First-principles data

crystal  symmetry  method  heat of formation [eV atom⁻¹]
CuSn4  Ccce  GGA-PBE  0.0